Computed values

amorphous Ga2O3, O atom (bonded to 3 Ga; 3.43 Å from the defect) at an O vacancy (charge 0; the missing O was bonded to 3 Ga; nearest metals Ga at 1.4 Å, Ga at 1.5 Å, Ga at 2.8 Å, Ga at 3.2 Å and Ga at 3.3 Å) by r²SCAN (remark: such values missed their lab check; a learned potential made the glass) => ¹⁷O quadrupole coupling C_Q (eQV_zz/h) 5.52 MHz, asymmetry η_Q of the quadrupole coupling tensor 0.24
amorphous oxide of In and Ga in the atomic ratio 1:5, O atom (bonded to 3 Ga; 2.76 Å from the defect) at an O vacancy holding one H (charge -1; as H on metal; the missing O was bonded to 3 Ga; nearest metals Ga at 1.8 Å, Ga at 1.8 Å, Ga at 2.6 Å, Ga at 3.4 Å and Ga at 3.5 Å) by r²SCAN (remark: such values missed their lab check; a learned potential made the glass; metals trap two of the electrons, and in HSE06 such forms are almost never as stable as charge +1; includes a lasting rearrangement of the glass) => ¹⁷O quadrupole coupling C_Q (eQV_zz/h) 5.56 MHz, asymmetry η_Q of the quadrupole coupling tensor 0.21
amorphous mixed oxide of indium, gallium and zinc in the atomic proportions 1:3:2, O atom (bonded to 2 Ga and 1 Zn; 3.86 Å from the defect) at an O vacancy (charge 0; the missing O was bonded to 2 Ga and 1 Zn; nearest metals Ga at 1.7 Å, Ga at 1.7 Å, Zn at 2.8 Å, Ga at 3.2 Å and Ga at 3.3 Å) by HSE06 on r2SCAN geometries (remark: such values missed their lab check; a learned potential made the glass) => ¹⁷O quadrupole coupling C_Q (eQV_zz/h) 4.17 MHz
amorphous mixed oxide of indium, gallium and zinc in the atomic proportions 3:2:1, O atom (bonded to 3 Ga; 3.41 Å from the defect) at interstitial H (charge -1; as a hydroxyl; nearest metals Ga at 2.3 Å, Zn at 2.6 Å, In at 2.7 Å, Ga at 2.7 Å and Ga at 3.0 Å) by LAK on r2SCAN geometries (remark: such values missed their lab check; a learned potential made the glass; it may ionize in a larger cell; metals trap two of the electrons, and in HSE06 such forms are almost never as stable as charge +1) => ¹⁷O quadrupole coupling C_Q (eQV_zz/h) 5.39 MHz
amorphous Ga-Zn oxide (Ga:Zn = 1:2), O atom (bonded to 1 Ga and 2 Zn; 3.39 Å from the defect) at interstitial H (charge -1; as H on metal; nearest metals Zn at 1.7 Å, Zn at 1.8 Å, Zn at 1.9 Å, Zn at 2.6 Å and Zn at 3.3 Å) by HSE06 on r2SCAN geometries (remark: such values missed their lab check; a learned potential made the glass; usually not the lowest form at this charge) => ¹⁷O quadrupole coupling C_Q (eQV_zz/h) 4.14 MHz
amorphous oxide of In and Ga in the atomic ratio 1:2, O atom (bonded to 1 In and 2 Ga; 2.50 Å from the defect) at interstitial H (charge -1; as H on metal; nearest metals In at 1.8 Å, Ga at 2.3 Å, Ga at 2.5 Å, In at 3.0 Å and In at 3.1 Å) by LAK on r2SCAN geometries (remark: such values missed their lab check; a learned potential made the glass; usually not the lowest form at this charge) => ¹⁷O quadrupole coupling C_Q (eQV_zz/h) 6.57 MHz
amorphous oxide of In and Zn in the atomic ratio 1:5, O atom (bonded to 1 In and 3 Zn; 3.16 Å from the defect) at an O vacancy (charge +2; the missing O was bonded to 4 Zn; nearest metals Zn at 2.1 Å, Zn at 2.4 Å, Zn at 2.5 Å, Zn at 3.1 Å and Zn at 3.2 Å) by r²SCAN (remark: such values missed their lab check; a learned potential made the glass; includes a lasting rearrangement of the glass) => ¹⁷O quadrupole coupling C_Q (eQV_zz/h) 4.64 MHz, asymmetry η_Q of the quadrupole coupling tensor 0.19
amorphous oxide of Ga and Zn in the atomic ratio 5:1, O atom (bonded to 2 Ga and 1 Zn at 1.81 to 2.02 Å), defect-free, quenched sample 8 by HSE06 on r2SCAN geometries (remark: such values missed their lab check; a learned potential made the glass) => ¹⁷O quadrupole coupling C_Q (eQV_zz/h) 5.61 MHz
amorphous In-Ga-Zn oxide (In:Ga:Zn = 1:1:4), O atom (neighbours Zn at 1.94 Å (which has 4 O), Zn at 1.98 Å (4 O), Zn at 2.01 Å (4 O), Zn at 2.17 Å (5 O); 2.06 Å from the defect) at an O vacancy (charge +2; the missing O was bonded to 4 Zn; nearest metals Zn at 1.9 Å, Zn at 2.0 Å, Zn at 2.2 Å, Zn at 2.5 Å and Zn at 3.4 Å) by r²SCAN (remark: such values missed their lab check; a learned potential made the glass; includes a lasting rearrangement of the glass; the sign means little, as η is near 1) => ¹⁷O quadrupole coupling C_Q (eQV_zz/h) -2.90 MHz, asymmetry η_Q of the quadrupole coupling tensor 1
amorphous mixed oxide of indium, gallium and zinc in the atomic proportions 5:1:3, O atom (bonded to 3 In and 1 Zn; 2.94 Å from the defect) at an O vacancy holding one H (charge +1; as H on metal; the missing O was bonded to 2 In and 2 Zn; nearest metals Zn at 1.8 Å, In at 2.2 Å, In at 2.2 Å, Zn at 2.9 Å and Zn at 3.5 Å) by HSE06 on r2SCAN geometries (remark: such values missed their lab check; a learned potential made the glass) => ¹⁷O quadrupole coupling C_Q (eQV_zz/h) 2.82 MHz
amorphous mixed oxide of indium, gallium and zinc in the atomic proportions 10:1:1, O atom (bonded to 4 In; 3.93 Å from the defect) at an O vacancy with one H 3.1 Å away (charge -1; as H on metal; the missing O was bonded to 4 In; the metals nearest to the vacant site are In at 1.7 Å, In at 1.9 Å, In at 2.2 Å, In at 3.1 Å and In at 3.7 Å) by HSE06 on r2SCAN geometries (remark: such values missed their lab check; a learned potential made the glass; it may ionize in a larger cell; metals trap two of the electrons, and in HSE06 such forms are almost never as stable as charge +1) => ¹⁷O quadrupole coupling C_Q (eQV_zz/h) 1.88 MHz
amorphous mixed oxide of indium, gallium and zinc in the atomic proportions 2:3:1, O atom (bonded to 2 In and 1 Ga at 1.82 to 2.21 Å), defect-free, quenched sample 6 by r²SCAN (remark: such values missed their lab check; a learned potential made the glass) => ¹⁷O quadrupole coupling C_Q (eQV_zz/h) 5.30 MHz, asymmetry η_Q of the quadrupole coupling tensor 0.30
amorphous mixed oxide of indium, gallium and zinc in the atomic proportions 2:1:2, O atom (bonded to 1 Ga and 3 Zn; 3.40 Å from the defect) at an O vacancy holding one H (charge -1; as H on metal; the missing O was bonded to 2 In and 2 Zn; nearest metals In at 2.0 Å, Zn at 2.0 Å, In at 2.1 Å, Zn at 2.3 Å and Ga at 3.4 Å) by r²SCAN (remark: such values missed their lab check; a learned potential made the glass; it may ionize in a larger cell; metals trap two of the electrons, and in HSE06 such forms are almost never as stable as charge +1) => ¹⁷O quadrupole coupling C_Q (eQV_zz/h) -1.54 MHz, asymmetry η_Q of the quadrupole coupling tensor 0.37
amorphous In-Ga-Zn oxide (In:Ga:Zn = 3:1:1), O atom (bonded to 2 In, 1 Ga and 1 Zn; 3.17 Å from the defect) at interstitial H (charge -1; as H on metal; nearest metals Zn at 1.6 Å, In at 2.0 Å, In at 2.7 Å, Ga at 3.1 Å and In at 3.4 Å) by HSE06 on r2SCAN geometries (remark: such values missed their lab check; a learned potential made the glass; usually not the lowest form at this charge) => ¹⁷O quadrupole coupling C_Q (eQV_zz/h) 3.65 MHz
amorphous mixed oxide of indium, gallium and zinc in the atomic proportions 1:4:1, O atom (neighbours Ga at 1.89 Å (which has 5 O), Ga at 1.97 Å (5 O), Zn at 2.03 Å (4 O), In at 2.29 Å (5 O); 3.65 Å from the defect) at interstitial H (charge -1; as H on metal; nearest metals Ga at 1.8 Å, In at 1.9 Å, Ga at 2.2 Å, Ga at 3.2 Å and Ga at 3.3 Å) by r²SCAN (remark: such values missed their lab check; a learned potential made the glass; usually not the lowest form at this charge; includes a lasting rearrangement of the glass) => ¹⁷O quadrupole coupling C_Q (eQV_zz/h) 2.74 MHz, asymmetry η_Q of the quadrupole coupling tensor 0.49
amorphous oxide of Ga and Zn in the atomic ratio 1:5, O atom (bonded to 4 Zn; 2.71 Å from the defect) at an O vacancy with one H 2.1 Å away (charge -1; as H on metal; the missing O was bonded to 1 Ga and 2 Zn; the metals nearest to the vacant site are Ga at 1.4 Å, Zn at 1.7 Å, Zn at 1.7 Å, Zn at 2.9 Å and Ga at 3.2 Å) by LAK on r2SCAN geometries (remark: such values missed their lab check; a learned potential made the glass; metals trap two of the electrons, and in HSE06 such forms are almost never as stable as charge +1) => ¹⁷O quadrupole coupling C_Q (eQV_zz/h) 1.36 MHz
amorphous oxide of Ga and Zn in the atomic ratio 2:1, O atom (bonded to 3 Ga; 3.51 Å from the defect) at interstitial H (charge +1; as a hydroxyl; nearest metals Ga at 2.4 Å, Zn at 2.5 Å, Zn at 2.6 Å, Ga at 2.8 Å and Ga at 3.1 Å) by HSE06 on r2SCAN geometries (remark: such values missed their lab check; a learned potential made the glass) => ¹⁷O quadrupole coupling C_Q (eQV_zz/h) 5.68 MHz
am-InGaZnO4, O atom (bonded to 1 In, 1 Ga and 2 Zn; 3.38 Å from the defect) at an O vacancy with one H 2.4 Å away (charge -1; as H on metal; the missing O was bonded to 3 In and 1 Ga; the metals nearest to the vacant site are Ga at 1.4 Å, In at 1.9 Å, In at 2.1 Å, In at 2.5 Å and Ga at 3.4 Å) by LAK on r2SCAN geometries (remark: such values missed their lab check; a learned potential made the glass; it may ionize in a larger cell; metals trap two of the electrons, and in HSE06 such forms are almost never as stable as charge +1) => ¹⁷O quadrupole coupling C_Q (eQV_zz/h) 2.65 MHz
amorphous mixed oxide of indium, gallium and zinc in the atomic proportions 3:1:2, O atom (bonded to 1 In, 1 Ga and 1 Zn; 2.84 Å from the defect) at an O vacancy holding two H (charge +2; as one H on metal and a hydroxyl; the missing O was bonded to 4 In; nearest metals In at 2.1 Å, In at 2.3 Å, In at 2.3 Å, In at 2.6 Å and Ga at 3.5 Å) by r²SCAN (remark: such values missed their lab check; a learned potential made the glass) => ¹⁷O quadrupole coupling C_Q (eQV_zz/h) 4.47 MHz, asymmetry η_Q of the quadrupole coupling tensor 0.48
amorphous oxide of In and Ga in the atomic ratio 2:1, O atom (bonded to 3 In at 2.06 to 2.13 Å), defect-free, quenched sample 3 by r²SCAN (remark: such values missed their lab check; a learned potential made the glass) => ¹⁷O quadrupole coupling C_Q (eQV_zz/h) 4.82 MHz, asymmetry η_Q of the quadrupole coupling tensor 0.53
amorphous mixed oxide of indium, gallium and zinc in the atomic proportions 1:2:1, O atom (bonded to 2 In and 2 Ga at 1.94 to 2.44 Å), defect-free, quenched sample 8 by r²SCAN (remark: such values missed their lab check; a learned potential made the glass) => ¹⁷O quadrupole coupling C_Q (eQV_zz/h) 5.17 MHz, asymmetry η_Q of the quadrupole coupling tensor 0.56
amorphous oxide of In and Zn in the atomic ratio 5:1, O atom (bonded to 3 In and 1 Zn; 3.83 Å from the defect) at an O vacancy (charge +2; the missing O was bonded to 3 In; nearest metals In at 2.2 Å, In at 2.4 Å, In at 2.7 Å, Zn at 2.9 Å and In at 3.4 Å) by r²SCAN (remark: such values missed their lab check; a learned potential made the glass) => ¹⁷O quadrupole coupling C_Q (eQV_zz/h) 2.21 MHz, asymmetry η_Q of the quadrupole coupling tensor 0.52
amorphous oxide of In and Zn in the atomic ratio 2:1, O atom (bonded to 2 In and 1 Zn; 3.43 Å from the defect) at an O vacancy holding one H (charge -1; as H on metal; the missing O was bonded to 3 In and 1 Zn; nearest metals In at 1.8 Å, In at 2.3 Å, Zn at 2.7 Å, In at 3.7 Å and In at 3.8 Å) by HSE06 on r2SCAN geometries (remark: such values missed their lab check; a learned potential made the glass; it may ionize in a larger cell; metals trap two of the electrons, and in HSE06 such forms are almost never as stable as charge +1) => ¹⁷O quadrupole coupling C_Q (eQV_zz/h) 5.27 MHz
amorphous oxide of Ga and Zn in the atomic ratio 1:1, O atom (bonded to 2 Ga and 1 Zn at 1.87 to 1.99 Å), defect-free, quenched sample 6 by HSE06 on r2SCAN geometries (remark: such values missed their lab check; a learned potential made the glass) => ¹⁷O quadrupole coupling C_Q (eQV_zz/h) 6.11 MHz